At the r²SCAN level, Hf3Lu4O12 (#2) (at 600 K) shows a frequency at which the normalised accumulated lattice thermal conductivity reaches 50% of 51 cm⁻¹ and a frequency at which the normalised accumulated lattice thermal conductivity reaches 90% of 158 cm⁻¹. At the r²SCAN level, Ag2F8Mg (#14) shows an average self-force constant of Ag of 484 N/m, an average self-force constant of Mg of 163 N/m and an average self-force constant of F of 137 N/m. According to r2SCAN with spin–orbit coupling, holes in SrMg2WN4 (Pmn21) has a 300 K Seebeck coefficient when doped to 1e+18 carriers per cubic centimeter of 678 μV K⁻¹, a 300 K Seebeck coefficient when doped to 1e+19 carriers per cubic centimeter of 480 μV K⁻¹, a 300 K Seebeck coefficient when doped to 1e+20 carriers per cubic centimeter of 289 μV K⁻¹ and a 300 K Seebeck coefficient when doped to 1e+21 carriers per cubic centimeter of 134 μV K⁻¹. According to HSE06 with spin–orbit coupling, electrons in the conduction band of Ag2O4SiZn (#82) has a 900 K Seebeck coefficient when doped to 1e+18 carriers per cubic centimeter of -506 μV K⁻¹, a 900 K Seebeck coefficient when doped to 1e+19 carriers per cubic centimeter of -310 μV K⁻¹ and a 900 K Seebeck coefficient when doped to 1e+20 carriers per cubic centimeter of -134 μV K⁻¹. According to r2SCAN+U+rVV10, molysite (Cl3Fe) has a net magnetization of 0.00 μ_B/atom. At the r2SCAN+U and HSE06 level, Mn2O8Ti3 (#12) shows a position of the strongest infrared absorption band of 226 cm⁻¹, a maximum IR mode intensity of 4351 km/mol, a total intensity of the IR-active modes of 16571 km/mol and a wavenumber of the highest-lying longitudinal polar phonon of 758 cm⁻¹. At the r2SCAN+rVV10 level, Ba2MgP2 (#72) shows an average frequency weighted by the Ba partial VDOS of 79 cm⁻¹, an average frequency weighted by the Mg partial VDOS of 254 cm⁻¹ and an average frequency weighted by the P partial VDOS of 202 cm⁻¹. According to r2SCAN+U, orthorhombic O3SmV has a one-dimensional rms displacement of Sm atoms at 0 K of 0.032 Å, a one-dimensional rms displacement of V atoms at 0 K of 0.036 Å and a one-dimensional rms displacement of O atoms at 0 K of 0.054 Å. At the r2SCAN+U level, GaIn2O6V (#146) shows an average self-force constant of In of 264 N/m, an average self-force constant of Ga of 243 N/m, an average self-force constant of V of 294 N/m and an average self-force constant of O of 198 N/m. According to r²SCAN, AgAlCr4Se8 (#216) has an isochoric specific heat capacity (298 K) of 0.333 kJ/(kg K). According to r²SCAN, Zr3O (R32) has a resistivity at room temperature with current parallel to a of 150 μΩ-cm and a c-axis resistivity at room temperature of 64 μΩ-cm. According to r²SCAN, YMoN3 (C2/c) (remark: without LO-TO splitting) has a highest-frequency Γ mode without LO–TO splitting of 1000 cm⁻¹. At the r²SCAN level, Zn2Sn2AsP3 (C2) shows an average self-force constant of Zn of 105 N/m, an average self-force constant of Sn of 183 N/m, an average self-force constant of As of 163 N/m and an average self-force constant of P of 169 N/m. At the r2SCAN+rVV10 level, Ge2SbSe3 (P21/m) (at 300 K) (remark: metallic, and in good metals electrons carry most of the heat; the lattice part leaves out scattering by electrons, so may be too high) shows a κL of 1.7 W/m-K, a phonon thermal conductivity of the isotopically pure crystal of 1.8 W/m-K, a lattice thermal conductivity of a polycrystal with 100 nm grains of 1.4 W/m-K, a lattice thermal diffusivity (D_lat) of 1.1 mm²/s, an isochoric heat capacity per unit volume of 1.54 MJ/(m³ K) and a specific-heat-weighted anharmonic phonon linewidth in percent of frequency of 2.7. At the r²SCAN level, CaO4Y2 (#63) (at 300 K) shows a median heat-carrier MFP of 8.6 nm, a median vg of heat-carrying phonons of 3.4 km/s and a median lifetime of heat-carrying phonons of 2.6 ps. At the r²SCAN level, MgMoN2 (P63/mmc) (at 600 K) shows a median heat-carrier MFP of 32 nm, a median vg of heat-carrying phonons of 4.9 km/s and a median lifetime of heat-carrying phonons of 6.5 ps.